Relaxed structures from a DFT study of the etch step (*O)SiF3 + HF(g) + NH3(g) → *OH + NH3(g) + SiF4(g) (HF breaking the last Si-O back bond, with NH3 as the proton's relay; once the site has reacted with 1 HF) on α-quartz SiO2(0001) with 9.7 F per nm²

They can include metastable forms, forms that only their symmetry keeps from distorting, and reference structures, such as a clean host or a free molecule. Many lattices were held, and may come from another functional. Learned potentials proposed many of the starting structures, and made any amorphous part.

A slab (16 F, 19 H, 1 N, 70 O and 35 Si atoms), relaxed in r2SCAN+rVV10 with the first 56 atoms held:
141
Lattice="12.8783 0 0 -6.4392 11.153 0 0 0 27.5" pbc="T T F"
O 4.898 0.035 6
H 0.004 0.703 6.009
O 0.299 1.628 6
H 8.283 2.296 6.009
O 8.578 3.221 6
H 3.683 3.89 6.009
O 3.978 4.815 6
H -0.916 5.483 6.009
O -0.621 6.408 6
H 7.363 7.076 6.009
O 7.658 8.001 6
H 2.764 8.669 6.009
O 3.058 9.595 6
H -1.836 10.263 6.009
H 6.634 0.006 6.192
H 2.035 1.599 6.192
H 10.314 3.192 6.192
H 5.714 4.786 6.192
H 1.115 6.379 6.192
H -3.484 7.972 6.192
H 4.794 9.565 6.192
O 7.541 0.274 6.441
O 2.942 1.867 6.441
O -1.658 3.46 6.441
O 6.621 5.053 6.441
O 2.022 6.647 6.441
O -2.578 8.24 6.441
O 5.701 9.833 6.441
Si 4.106 0.968 7.098
Si -0.493 2.562 7.098
Si 7.786 4.155 7.098
Si 3.187 5.748 7.098
Si -1.413 7.341 7.098
Si 6.866 8.935 7.098
Si 2.267 10.528 7.098
O 9.677 0.513 7.697
O 5.077 2.107 7.697
O 0.478 3.7 7.697
O 8.757 5.293 7.697
O 4.157 6.887 7.697
O -0.442 8.48 7.697
O -5.042 10.073 7.697
O -0.869 1.538 8.291
O 7.41 3.131 8.291
O 2.81 4.724 8.291
O -1.789 6.317 8.291
O 6.49 7.911 8.291
O 1.891 9.504 8.291
O -2.709 11.097 8.291
Si 10.744 0.739 8.89
Si 6.144 2.333 8.89
Si 1.545 3.926 8.89
Si -3.054 5.519 8.89
Si 5.225 7.113 8.89
Si 0.625 8.706 8.89
Si -3.974 10.299 8.89
O 6.637 0.92 9.491
O 2.052 2.529 9.523
O 10.323 4.109 9.493
O 5.729 5.705 9.492
O 1.128 7.297 9.491
O -3.466 8.893 9.492
O 4.792 10.473 9.481
O 10.054 1.576 10.092
O 5.451 3.173 10.086
O 0.847 4.768 10.086
O 9.121 6.363 10.083
O 4.482 7.934 10.065
O -0.078 9.54 10.086
O -4.679 11.146 10.071
Si 1.727 1.47 10.709
Si 9.998 3.073 10.689
Si 5.404 4.667 10.687
Si 0.803 6.263 10.688
Si -3.809 7.861 10.69
Si 4.419 9.429 10.658
Si -0.148 11.036 10.684
O 2.938 9.715 11.234
O 4.823 0.145 11.29
O 0.251 1.75 11.308
O 8.532 3.333 11.306
O 3.941 4.934 11.311
O -0.662 6.526 11.309
O 7.596 8.152 11.281
O 7.368 0.085 11.879
O 2.794 1.638 11.916
O -1.795 3.273 11.874
O 6.495 4.871 11.863
O 1.897 6.459 11.868
O -2.724 8.031 11.877
O 5.458 9.581 11.873
Si 6.846 8.985 12.45
Si 4.127 0.949 12.513
Si -0.482 2.571 12.486
Si 7.804 4.17 12.484
Si 3.212 5.765 12.489
Si -1.403 7.35 12.488
Si 2.253 10.527 12.452
O -5.092 10.204 12.907
O 9.696 0.498 13.042
O 5.112 2.131 13.044
O 0.495 3.698 13.106
O 8.79 5.302 13.077
O 4.192 6.894 13.098
O -0.412 8.48 13.082
O -0.873 1.566 13.695
O 7.424 3.178 13.7
O 2.822 4.761 13.697
O -1.767 6.345 13.699
O 6.515 7.993 13.688
O 1.919 9.517 13.668
O -2.565 11.112 13.74
H -5.273 10.628 13.755
Si 10.783 0.67 14.211
Si 6.209 2.27 14.214
Si 1.615 3.872 14.246
Si -2.991 5.469 14.242
Si 5.325 7.074 14.232
Si 0.709 8.629 14.225
F 6.793 0.864 14.623
F 5.907 5.668 14.644
F 2.181 2.469 14.698
F 10.442 4.061 14.685
F 1.271 7.22 14.651
F 4.936 10.433 14.663
F -2.741 8.955 15
Si -2.948 10.498 15.181
F -4.468 10.915 15.404
F 10.122 1.301 15.484
F 5.556 2.888 15.497
F 0.978 4.504 15.531
F 9.237 6.125 15.505
F 4.687 7.692 15.524
F 0.098 9.281 15.511
F 4.42 0.094 16.198
F -3.55 9.546 17.306
H 1.611 1.03 17.702
H -4.022 10.303 17.792
N 1.713 0.302 18.403
H 0.783 0.042 18.712
H 2.206 0.701 19.194

A slab (16 F, 19 H, 1 N, 70 O and 35 Si atoms), relaxed in r2SCAN+rVV10 with the first 56 atoms held:
141
Lattice="12.8783 0 0 -6.4392 11.153 0 0 0 27.5" pbc="T T F"
O 4.898 0.035 6
H 0.004 0.703 6.009
O 0.299 1.628 6
H 8.283 2.296 6.009
O 8.578 3.221 6
H 3.683 3.89 6.009
O 3.978 4.815 6
H -0.916 5.483 6.009
O -0.621 6.408 6
H 7.363 7.076 6.009
O 7.658 8.001 6
H 2.764 8.669 6.009
O 3.058 9.595 6
H -1.836 10.263 6.009
H 6.634 0.006 6.192
H 2.035 1.599 6.192
H 10.314 3.192 6.192
H 5.714 4.786 6.192
H 1.115 6.379 6.192
H -3.484 7.972 6.192
H 4.794 9.565 6.192
O 7.541 0.274 6.441
O 2.942 1.867 6.441
O -1.658 3.46 6.441
O 6.621 5.053 6.441
O 2.022 6.647 6.441
O -2.578 8.24 6.441
O 5.701 9.833 6.441
Si 4.106 0.968 7.098
Si -0.493 2.562 7.098
Si 7.786 4.155 7.098
Si 3.187 5.748 7.098
Si -1.413 7.341 7.098
Si 6.866 8.935 7.098
Si 2.267 10.528 7.098
O 9.677 0.513 7.697
O 5.077 2.107 7.697
O 0.478 3.7 7.697
O 8.757 5.293 7.697
O 4.157 6.887 7.697
O -0.442 8.48 7.697
O -5.042 10.073 7.697
O -0.869 1.538 8.291
O 7.41 3.131 8.291
O 2.81 4.724 8.291
O -1.789 6.317 8.291
O 6.49 7.911 8.291
O 1.891 9.504 8.291
O -2.709 11.097 8.291
Si 10.744 0.739 8.89
Si 6.144 2.333 8.89
Si 1.545 3.926 8.89
Si -3.054 5.519 8.89
Si 5.225 7.113 8.89
Si 0.625 8.706 8.89
Si -3.974 10.299 8.89
O 6.639 0.919 9.486
O 2.065 2.542 9.544
O 10.334 4.11 9.488
O 5.725 5.704 9.49
O 1.127 7.296 9.486
O -3.476 8.891 9.495
O 4.787 10.468 9.471
O 1.761 0.005 10.059
O 10.06 1.577 10.094
O 5.452 3.171 10.088
O 0.84 4.773 10.082
O 9.116 6.357 10.081
O 4.46 7.928 10.053
O -0.073 9.542 10.087
Si 4.396 9.424 10.643
Si 1.745 1.471 10.726
Si 10.004 3.077 10.685
Si 5.401 4.666 10.683
Si 0.795 6.267 10.684
Si -3.831 7.855 10.687
Si -0.154 11.04 10.682
O 2.916 9.725 11.213
O 4.819 0.151 11.279
O 0.262 1.766 11.306
O 8.535 3.344 11.29
O 3.936 4.929 11.311
O -0.667 6.538 11.309
O 7.561 8.126 11.256
O 7.358 0.098 11.882
O 2.798 1.614 11.949
O -1.792 3.277 11.876
O 6.491 4.874 11.857
O 1.893 6.467 11.862
O -2.75 8.022 11.879
O 5.425 9.561 11.863
Si 6.834 8.999 12.417
Si 2.246 10.535 12.44
Si -0.481 2.566 12.484
Si 7.797 4.162 12.473
Si 3.217 5.786 12.473
Si -1.419 7.361 12.485
Si 4.105 0.857 12.558
O -5.127 10.25 12.786
O 9.698 0.499 13.033
O 0.495 3.696 13.123
O 8.779 5.29 13.084
O 4.212 6.909 13.068
O -0.426 8.488 13.081
O 5.076 2.031 13.155
O -0.871 1.567 13.696
O 7.407 3.151 13.662
O 2.817 4.804 13.704
O -1.773 6.344 13.694
O 6.529 8.028 13.686
O 1.915 9.518 13.652
H -5.067 10.59 13.69
O -2.614 10.932 13.686
Si 10.793 0.651 14.197
Si 1.597 3.942 14.25
Si -2.995 5.469 14.238
Si 5.342 7.093 14.205
Si 0.697 8.648 14.217
Si 6.228 2.238 14.251
F 5.932 5.687 14.609
F 4.936 10.404 14.626
F 6.898 0.882 14.694
F 10.446 4.066 14.692
F 1.253 7.238 14.655
F 2.186 2.567 14.805
F -2.658 8.985 15.074
F -4.514 11.034 15.198
Si -2.948 10.539 15.286
F 10.154 1.268 15.49
F 5.648 2.945 15.533
F 0.953 4.58 15.535
F 9.236 6.125 15.505
F 4.681 7.673 15.504
F 0.109 9.312 15.511
F 4.469 0.559 15.848
H 2.331 1.849 16.544
F -3.284 10.216 16.961
H 2.729 0.458 17.42
N 2.515 1.506 17.495
H 3.339 1.985 17.852
H 1.708 1.687 18.086

A slab (16 F, 19 H, 1 N, 70 O and 35 Si atoms), relaxed in r2SCAN+rVV10 with the first 56 atoms held:
141
Lattice="12.8783 0 0 -6.4392 11.153 0 0 0 27.5" pbc="T T F"
O 4.898 0.035 6
H 0.004 0.703 6.009
O 0.299 1.628 6
H 8.283 2.296 6.009
O 8.578 3.221 6
H 3.683 3.89 6.009
O 3.978 4.815 6
H -0.916 5.483 6.009
O -0.621 6.408 6
H 7.363 7.076 6.009
O 7.658 8.001 6
H 2.764 8.669 6.009
O 3.058 9.595 6
H -1.836 10.263 6.009
H 6.634 0.006 6.192
H 2.035 1.599 6.192
H 10.314 3.192 6.192
H 5.714 4.786 6.192
H 1.115 6.379 6.192
H -3.484 7.972 6.192
H 4.794 9.565 6.192
O 7.541 0.274 6.441
O 2.942 1.867 6.441
O -1.658 3.46 6.441
O 6.621 5.053 6.441
O 2.022 6.647 6.441
O -2.578 8.24 6.441
O 5.701 9.833 6.441
Si 4.106 0.968 7.098
Si -0.493 2.562 7.098
Si 7.786 4.155 7.098
Si 3.187 5.748 7.098
Si -1.413 7.341 7.098
Si 6.866 8.935 7.098
Si 2.267 10.528 7.098
O 9.677 0.513 7.697
O 5.077 2.107 7.697
O 0.478 3.7 7.697
O 8.757 5.293 7.697
O 4.157 6.887 7.697
O -0.442 8.48 7.697
O -5.042 10.073 7.697
O -0.869 1.538 8.291
O 7.41 3.131 8.291
O 2.81 4.724 8.291
O -1.789 6.317 8.291
O 6.49 7.911 8.291
O 1.891 9.504 8.291
O -2.709 11.097 8.291
Si 10.744 0.739 8.89
Si 6.144 2.333 8.89
Si 1.545 3.926 8.89
Si -3.054 5.519 8.89
Si 5.225 7.113 8.89
Si 0.625 8.706 8.89
Si -3.974 10.299 8.89
O 6.607 0.918 9.513
O 2.061 2.536 9.542
O 10.306 4.104 9.493
O 5.739 5.711 9.496
O 1.131 7.287 9.457
O -3.451 8.898 9.491
O 4.808 10.473 9.462
O 10.048 1.573 10.092
O 5.453 3.18 10.084
O 0.84 4.763 10.079
O 9.133 6.375 10.089
O 4.476 7.935 10.059
O -0.067 9.532 10.092
O -4.688 11.146 10.066
Si 4.423 9.435 10.64
Si 1.731 1.465 10.72
Si 9.987 3.069 10.69
Si 5.405 4.671 10.686
Si 0.788 6.264 10.658
Si -3.775 7.876 10.703
Si -0.164 11.022 10.702
O 2.941 9.751 11.194
O 4.805 0.073 11.325
O 0.253 1.765 11.308
O 8.525 3.326 11.322
O 3.938 4.942 11.302
O -0.681 6.519 11.258
O 7.645 8.202 11.313
O 1.886 6.48 11.829
O 7.361 0.089 11.891
O 2.785 1.578 11.944
O -1.804 3.277 11.871
O 6.489 4.867 11.872
O -2.678 8.051 11.88
O 5.457 9.585 11.856
Si 2.273 10.548 12.43
Si -0.486 2.585 12.479
Si 7.793 4.162 12.497
Si 3.205 5.807 12.451
Si -1.36 7.347 12.48
Si 6.845 9.016 12.462
Si 4.072 0.817 12.571
O -5.164 10.281 12.945
O 9.708 0.536 13.009
O 4.182 6.94 13.049
O -0.257 8.398 13.02
O 5.072 2.004 13.103
O 0.479 3.736 13.084
O 8.774 5.279 13.12
O -1.722 6.28 13.641
O 1.999 9.527 13.646
O -0.867 1.593 13.702
O 7.377 3.154 13.698
O 2.808 4.832 13.681
O 6.497 7.991 13.664
H -5.391 10.706 13.784
O -2.629 10.99 13.791
Si 10.783 0.689 14.194
Si 6.217 2.184 14.198
Si 1.578 3.978 14.22
Si -2.952 5.455 14.235
Si 5.296 7.099 14.203
Si 0.818 8.593 14.196
F 5.84 5.676 14.625
F 1.425 7.195 14.606
F 4.93 10.445 14.63
F 6.841 0.819 14.67
F 2.186 2.614 14.735
F 10.462 4.037 14.678
F -2.209 8.798 14.672
Si -3.161 10.065 15.066
F -4.398 9.059 15.29
F 2.115 0.171 15.444
F 10.105 1.305 15.466
F 5.553 2.782 15.522
F 0.931 4.612 15.503
F 9.327 6.124 15.516
F 4.641 7.707 15.492
F 0.264 9.217 15.518
H 2.738 1.206 16.381
F -2.345 10.458 16.409
H 4.085 2.22 16.506
N 3.324 1.794 17.046
H 2.765 2.52 17.485
H 3.724 1.16 17.735

A slab (16 F, 19 H, 1 N, 70 O and 35 Si atoms), relaxed in r2SCAN+rVV10 with the first 56 atoms held:
141
Lattice="12.8783 0 0 -6.4392 11.153 0 0 0 27.5" pbc="T T F"
O 4.898 0.035 6
H 0.004 0.703 6.009
O 0.299 1.628 6
H 8.283 2.296 6.009
O 8.578 3.221 6
H 3.683 3.89 6.009
O 3.978 4.815 6
H -0.916 5.483 6.009
O -0.621 6.408 6
H 7.363 7.076 6.009
O 7.658 8.001 6
H 2.764 8.669 6.009
O 3.058 9.595 6
H -1.836 10.263 6.009
H 6.634 0.006 6.192
H 2.035 1.599 6.192
H 10.314 3.192 6.192
H 5.714 4.786 6.192
H 1.115 6.379 6.192
H -3.484 7.972 6.192
H 4.794 9.565 6.192
O 7.541 0.274 6.441
O 2.942 1.867 6.441
O -1.658 3.46 6.441
O 6.621 5.053 6.441
O 2.022 6.647 6.441
O -2.578 8.24 6.441
O 5.701 9.833 6.441
Si 4.106 0.968 7.098
Si -0.493 2.562 7.098
Si 7.786 4.155 7.098
Si 3.187 5.748 7.098
Si -1.413 7.341 7.098
Si 6.866 8.935 7.098
Si 2.267 10.528 7.098
O 9.677 0.513 7.697
O 5.077 2.107 7.697
O 0.478 3.7 7.697
O 8.757 5.293 7.697
O 4.157 6.887 7.697
O -0.442 8.48 7.697
O -5.042 10.073 7.697
O -0.869 1.538 8.291
O 7.41 3.131 8.291
O 2.81 4.724 8.291
O -1.789 6.317 8.291
O 6.49 7.911 8.291
O 1.891 9.504 8.291
O -2.709 11.097 8.291
Si 10.744 0.739 8.89
Si 6.144 2.333 8.89
Si 1.545 3.926 8.89
Si -3.054 5.519 8.89
Si 5.225 7.113 8.89
Si 0.625 8.706 8.89
Si -3.974 10.299 8.89
O 6.649 0.919 9.481
O 2.044 2.519 9.497
O 10.331 4.111 9.488
O 5.731 5.705 9.494
O 1.128 7.296 9.49
O -3.482 8.888 9.499
O 4.784 10.473 9.484
O 10.054 1.579 10.09
O 5.461 3.17 10.094
O 0.85 4.764 10.088
O 9.116 6.357 10.086
O 4.496 7.939 10.072
O -0.076 9.539 10.086
O -4.677 11.141 10.073
Si 1.719 1.473 10.694
Si 10.016 3.075 10.687
Si 5.409 4.667 10.689
Si 0.806 6.259 10.686
Si -3.822 7.855 10.698
Si 4.437 9.434 10.675
Si -0.145 11.04 10.674
O 4.822 0.163 11.256
O 0.243 1.744 11.287
O 8.552 3.347 11.31
O 3.943 4.928 11.308
O -0.662 6.519 11.302
O 7.603 8.139 11.334
O 2.957 9.705 11.268
O 7.365 0.083 11.876
O 2.803 1.67 11.874
O -1.772 3.278 11.865
O 6.501 4.864 11.87
O 1.893 6.453 11.87
O -2.724 8.021 11.875
O 5.492 9.613 11.871
Si 4.088 0.91 12.497
Si -0.474 2.545 12.488
Si 7.805 4.153 12.491
Si 3.212 5.76 12.485
Si -1.406 7.337 12.479
Si 6.871 9.033 12.485
Si 2.249 10.53 12.464
O -5.189 10.301 12.988
O 9.674 0.509 13.06
O 5.067 2.058 13.117
O 0.522 3.659 13.108
O 8.779 5.265 13.149
O 4.194 6.9 13.07
O -0.432 8.468 13.094
H -4.256 10.348 13.299
O -2.731 10.979 13.619
O -0.885 1.548 13.687
O 7.412 3.126 13.675
O 2.831 4.76 13.697
O -1.762 6.324 13.693
O 6.495 8.027 13.716
O 1.884 9.535 13.688
Si 10.781 0.655 14.221
Si 6.21 2.233 14.222
Si 1.641 3.842 14.245
Si -2.916 5.363 14.232
Si 5.303 7.088 14.224
Si 0.685 8.633 14.235
H 3.831 0.04 14.631
F 10.559 3.944 14.558
F 5.894 5.68 14.627
F 6.777 0.834 14.684
F 2.24 2.453 14.697
F 1.255 7.232 14.673
F 4.879 10.397 14.663
F -3.748 8.418 14.761
F 10.13 1.297 15.495
F 5.596 2.877 15.523
F 0.997 4.47 15.529
F 4.617 7.676 15.505
F 0.036 9.268 15.52
F 9.412 5.896 15.607
Si -4.465 8.614 16.139
N 4.021 0.309 16.168
F -5.154 10.019 16.156
H 4.463 1.205 16.352
F 7.351 7.515 16.437
H 3.12 0.328 16.634
H -1.846 10.747 16.608
F -3.37 8.607 17.257

A slab (16 F, 19 H, 1 N, 70 O and 35 Si atoms), relaxed in r2SCAN+rVV10 with the first 56 atoms held:
141
Lattice="12.8783 0 0 -6.4392 11.153 0 0 0 27.5" pbc="T T F"
O 4.898 0.035 6
H 0.004 0.703 6.009
O 0.299 1.628 6
H 8.283 2.296 6.009
O 8.578 3.221 6
H 3.683 3.89 6.009
O 3.978 4.815 6
H -0.916 5.483 6.009
O -0.621 6.408 6
H 7.363 7.076 6.009
O 7.658 8.001 6
H 2.764 8.669 6.009
O 3.058 9.595 6
H -1.836 10.263 6.009
H 6.634 0.006 6.192
H 2.035 1.599 6.192
H 10.314 3.192 6.192
H 5.714 4.786 6.192
H 1.115 6.379 6.192
H -3.484 7.972 6.192
H 4.794 9.565 6.192
O 7.541 0.274 6.441
O 2.942 1.867 6.441
O -1.658 3.46 6.441
O 6.621 5.053 6.441
O 2.022 6.647 6.441
O -2.578 8.24 6.441
O 5.701 9.833 6.441
Si 4.106 0.968 7.098
Si -0.493 2.562 7.098
Si 7.786 4.155 7.098
Si 3.187 5.748 7.098
Si -1.413 7.341 7.098
Si 6.866 8.935 7.098
Si 2.267 10.528 7.098
O 9.677 0.513 7.697
O 5.077 2.107 7.697
O 0.478 3.7 7.697
O 8.757 5.293 7.697
O 4.157 6.887 7.697
O -0.442 8.48 7.697
O -5.042 10.073 7.697
O -0.869 1.538 8.291
O 7.41 3.131 8.291
O 2.81 4.724 8.291
O -1.789 6.317 8.291
O 6.49 7.911 8.291
O 1.891 9.504 8.291
O -2.709 11.097 8.291
Si 10.744 0.739 8.89
Si 6.144 2.333 8.89
Si 1.545 3.926 8.89
Si -3.054 5.519 8.89
Si 5.225 7.113 8.89
Si 0.625 8.706 8.89
Si -3.974 10.299 8.89
O 6.644 0.92 9.487
O 2.048 2.526 9.52
O 10.326 4.113 9.498
O 5.73 5.704 9.487
O 1.124 7.296 9.488
O -3.466 8.893 9.491
O 4.792 10.473 9.479
O 10.058 1.579 10.093
O 5.449 3.171 10.086
O 0.846 4.767 10.085
O 9.12 6.366 10.081
O 4.482 7.934 10.063
O -0.076 9.54 10.085
O -4.68 11.144 10.072
Si 1.722 1.47 10.707
Si 10.007 3.074 10.696
Si 5.403 4.667 10.683
Si 0.801 6.262 10.687
Si -3.81 7.863 10.691
Si 4.421 9.429 10.658
Si -0.139 11.037 10.679
O 2.941 9.72 11.231
O 4.828 0.151 11.275
O 0.252 1.747 11.314
O 8.54 3.335 11.312
O 3.938 4.933 11.302
O -0.662 6.526 11.312
O 7.599 8.161 11.287
O 7.368 0.083 11.881
O 2.796 1.639 11.908
O -1.783 3.274 11.88
O 6.495 4.869 11.857
O 1.895 6.459 11.865
O -2.723 8.035 11.876
O 5.462 9.583 11.87
Si 4.133 0.956 12.493
Si -0.481 2.557 12.502
Si 7.806 4.175 12.484
Si 3.213 5.767 12.481
Si -1.404 7.353 12.489
Si 6.843 8.986 12.46
Si 2.256 10.526 12.454
O -5.103 10.203 12.941
O 9.69 0.499 13.048
O 5.111 2.13 13.045
O 0.508 3.671 13.134
O 8.785 5.312 13.075
O 4.194 6.898 13.08
O -0.423 8.488 13.091
O -0.879 1.549 13.7
O 7.42 3.186 13.701
O 2.83 4.765 13.691
O -1.775 6.354 13.704
O 6.51 7.985 13.69
O 1.919 9.505 13.659
O -2.552 11.09 13.71
H -5.292 10.596 13.804
Si 10.775 0.658 14.226
Si 6.21 2.277 14.213
Si 1.654 3.84 14.245
Si -3.001 5.481 14.247
Si 5.314 7.071 14.229
Si 0.708 8.627 14.228
F 6.783 0.872 14.633
F 5.894 5.661 14.63
F 1.255 7.21 14.647
F 2.274 2.445 14.653
F 10.426 4.073 14.691
F 4.914 10.409 14.651
Si -2.959 10.629 15.184
F -2.767 9.081 15.304
F -4.481 10.949 15.431
F 10.11 1.296 15.489
F 5.538 2.9 15.49
F 9.221 6.154 15.496
F 4.656 7.677 15.512
F 0.104 9.292 15.51
F 1.053 4.429 15.569
F 4.376 0.235 16.213
H 3.763 2.651 17.132
H 2.25 3.195 17.452
N 2.998 2.602 17.796
H 2.563 1.085 18.022
F 2.316 0.145 18.147
H 3.326 3.005 18.667

A slab (16 F, 19 H, 1 N, 70 O and 35 Si atoms), relaxed in r2SCAN+rVV10 with the first 56 atoms held:
141
Lattice="12.8783 0 0 -6.4392 11.153 0 0 0 27.5" pbc="T T F"
O 4.898 0.035 6
H 0.004 0.703 6.009
O 0.299 1.628 6
H 8.283 2.296 6.009
O 8.578 3.221 6
H 3.683 3.89 6.009
O 3.978 4.815 6
H -0.916 5.483 6.009
O -0.621 6.408 6
H 7.363 7.076 6.009
O 7.658 8.001 6
H 2.764 8.669 6.009
O 3.058 9.595 6
H -1.836 10.263 6.009
H 6.634 0.006 6.192
H 2.035 1.599 6.192
H 10.314 3.192 6.192
H 5.714 4.786 6.192
H 1.115 6.379 6.192
H -3.484 7.972 6.192
H 4.794 9.565 6.192
O 7.541 0.274 6.441
O 2.942 1.867 6.441
O -1.658 3.46 6.441
O 6.621 5.053 6.441
O 2.022 6.647 6.441
O -2.578 8.24 6.441
O 5.701 9.833 6.441
Si 4.106 0.968 7.098
Si -0.493 2.562 7.098
Si 7.786 4.155 7.098
Si 3.187 5.748 7.098
Si -1.413 7.341 7.098
Si 6.866 8.935 7.098
Si 2.267 10.528 7.098
O 9.677 0.513 7.697
O 5.077 2.107 7.697
O 0.478 3.7 7.697
O 8.757 5.293 7.697
O 4.157 6.887 7.697
O -0.442 8.48 7.697
O -5.042 10.073 7.697
O -0.869 1.538 8.291
O 7.41 3.131 8.291
O 2.81 4.724 8.291
O -1.789 6.317 8.291
O 6.49 7.911 8.291
O 1.891 9.504 8.291
O -2.709 11.097 8.291
Si 10.744 0.739 8.89
Si 6.144 2.333 8.89
Si 1.545 3.926 8.89
Si -3.054 5.519 8.89
Si 5.225 7.113 8.89
Si 0.625 8.706 8.89
Si -3.974 10.299 8.89
O 6.639 0.918 9.484
O 2.054 2.528 9.519
O 10.327 4.109 9.489
O 5.728 5.703 9.484
O 1.126 7.295 9.485
O -3.466 8.891 9.487
O 4.792 10.471 9.474
O 10.055 1.576 10.092
O 5.449 3.17 10.085
O 0.844 4.767 10.084
O 9.121 6.363 10.081
O 4.482 7.933 10.064
O -0.077 9.54 10.085
O -4.678 11.145 10.071
Si 1.726 1.471 10.705
Si 10.002 3.074 10.686
Si 5.401 4.667 10.681
Si 0.8 6.263 10.684
Si -3.81 7.862 10.687
Si 4.419 9.43 10.654
Si -0.145 11.038 10.679
O 2.939 9.719 11.229
O 4.826 0.151 11.283
O 0.251 1.752 11.3
O 8.534 3.337 11.298
O 3.935 4.932 11.298
O -0.664 6.53 11.306
O 7.595 8.156 11.275
O 7.371 0.091 11.872
O 2.793 1.639 11.913
O -1.79 3.276 11.871
O 6.495 4.873 11.853
O 1.895 6.462 11.86
O -2.726 8.037 11.873
O 5.461 9.587 11.865
Si 6.846 8.988 12.446
Si 2.255 10.531 12.447
Si 4.13 0.956 12.505
Si -0.478 2.57 12.483
Si 7.805 4.175 12.475
Si 3.212 5.769 12.477
Si -1.405 7.356 12.484
O -5.09 10.205 12.907
O 9.7 0.5 13.038
O 5.109 2.137 13.043
O 0.506 3.692 13.103
O 8.791 5.309 13.063
O 4.199 6.899 13.071
O -0.42 8.491 13.08
O -0.867 1.561 13.688
O 7.426 3.182 13.689
O 2.826 4.771 13.689
O -1.772 6.355 13.698
O 6.515 7.996 13.683
O 1.916 9.52 13.659
O -2.56 11.107 13.727
H -5.278 10.627 13.755
Si 10.791 0.663 14.206
Si 6.211 2.279 14.209
Si 1.626 3.874 14.242
Si -2.994 5.473 14.234
Si 5.324 7.071 14.214
Si 0.705 8.636 14.221
F 6.787 0.871 14.619
F 5.909 5.662 14.611
F 1.262 7.224 14.639
F 4.944 10.42 14.639
F 2.207 2.477 14.695
F 10.439 4.063 14.668
F -2.754 9.002 15.101
Si -2.959 10.55 15.182
F -4.48 10.948 15.398
F 10.138 1.289 15.484
F 5.561 2.905 15.49
F 0.987 4.502 15.528
F 9.226 6.125 15.495
F 4.672 7.672 15.505
F 0.098 9.293 15.507
F 4.388 0.172 16.199
F -3.613 9.691 17.458
H 1.33 1.102 17.69
H -3.929 10.553 17.864
H 2.847 1.425 18.203
N 2.07 0.781 18.305
H 1.732 0.852 19.258

A slab (16 F, 19 H, 1 N, 70 O and 35 Si atoms), relaxed in r2SCAN+rVV10 with the first 56 atoms held:
141
Lattice="12.8783 0 0 -6.4392 11.153 0 0 0 27.5" pbc="T T F"
O 4.898 0.035 6
H 0.004 0.703 6.009
O 0.299 1.628 6
H 8.283 2.296 6.009
O 8.578 3.221 6
H 3.683 3.89 6.009
O 3.978 4.815 6
H -0.916 5.483 6.009
O -0.621 6.408 6
H 7.363 7.076 6.009
O 7.658 8.001 6
H 2.764 8.669 6.009
O 3.058 9.595 6
H -1.836 10.263 6.009
H 6.634 0.006 6.192
H 2.035 1.599 6.192
H 10.314 3.192 6.192
H 5.714 4.786 6.192
H 1.115 6.379 6.192
H -3.484 7.972 6.192
H 4.794 9.565 6.192
O 7.541 0.274 6.441
O 2.942 1.867 6.441
O -1.658 3.46 6.441
O 6.621 5.053 6.441
O 2.022 6.647 6.441
O -2.578 8.24 6.441
O 5.701 9.833 6.441
Si 4.106 0.968 7.098
Si -0.493 2.562 7.098
Si 7.786 4.155 7.098
Si 3.187 5.748 7.098
Si -1.413 7.341 7.098
Si 6.866 8.935 7.098
Si 2.267 10.528 7.098
O 9.677 0.513 7.697
O 5.077 2.107 7.697
O 0.478 3.7 7.697
O 8.757 5.293 7.697
O 4.157 6.887 7.697
O -0.442 8.48 7.697
O -5.042 10.073 7.697
O -0.869 1.538 8.291
O 7.41 3.131 8.291
O 2.81 4.724 8.291
O -1.789 6.317 8.291
O 6.49 7.911 8.291
O 1.891 9.504 8.291
O -2.709 11.097 8.291
Si 10.744 0.739 8.89
Si 6.144 2.333 8.89
Si 1.545 3.926 8.89
Si -3.054 5.519 8.89
Si 5.225 7.113 8.89
Si 0.625 8.706 8.89
Si -3.974 10.299 8.89
O 6.638 0.919 9.487
O 2.053 2.527 9.518
O 10.325 4.11 9.491
O 5.729 5.704 9.488
O 1.125 7.296 9.489
O -3.466 8.893 9.491
O 4.792 10.472 9.477
O 10.056 1.577 10.092
O 5.45 3.172 10.085
O 0.846 4.767 10.085
O 9.122 6.364 10.082
O 4.482 7.933 10.064
O -0.078 9.54 10.085
O -4.679 11.145 10.071
Si 1.726 1.471 10.705
Si 10.002 3.075 10.689
Si 5.403 4.667 10.684
Si 0.801 6.262 10.688
Si -3.808 7.862 10.691
Si 4.42 9.429 10.656
Si -0.146 11.036 10.681
O 2.939 9.716 11.231
O 4.824 0.147 11.285
O 0.251 1.753 11.301
O 8.536 3.337 11.305
O 3.938 4.932 11.303
O -0.662 6.526 11.311
O 7.598 8.157 11.282
O 7.368 0.086 11.876
O 2.794 1.64 11.91
O -1.788 3.277 11.872
O 6.497 4.872 11.857
O 1.896 6.459 11.865
O -2.723 8.033 11.877
O 5.462 9.585 11.867
Si 2.254 10.527 12.45
Si 4.129 0.956 12.504
Si -0.478 2.569 12.485
Si 7.806 4.175 12.481
Si 3.213 5.765 12.482
Si -1.403 7.351 12.49
Si 6.846 8.987 12.452
O -5.094 10.205 12.919
O 9.695 0.499 13.039
O 5.113 2.136 13.037
O 0.506 3.688 13.111
O 8.79 5.308 13.074
O 4.197 6.896 13.08
O -0.416 8.484 13.086
O -0.87 1.557 13.685
O 7.425 3.183 13.696
O 2.828 4.764 13.692
O -1.771 6.35 13.703
O 6.512 7.993 13.688
O 1.918 9.515 13.662
O -2.562 11.113 13.731
H -5.281 10.619 13.771
Si 10.788 0.66 14.205
Si 6.209 2.277 14.208
Si 1.632 3.861 14.245
Si -2.991 5.467 14.243
Si 5.323 7.069 14.222
Si 0.71 8.63 14.226
F 6.786 0.87 14.621
F 5.908 5.66 14.62
F 1.267 7.219 14.648
F 4.94 10.416 14.637
F 2.216 2.461 14.682
F 10.442 4.055 14.671
F -2.741 8.987 15.073
Si -2.95 10.533 15.178
F -4.469 10.924 15.419
F 10.136 1.285 15.484
F 5.549 2.899 15.488
F 1.002 4.48 15.54
F 9.236 6.115 15.509
F 4.671 7.67 15.513
F 0.103 9.288 15.511
F 4.402 0.145 16.2
F -3.566 9.629 17.447
H 1.451 1.081 17.931
H -3.828 10.489 17.894
H 3.052 1.324 18.155
N 2.274 0.72 18.401
H 2.121 0.799 19.4
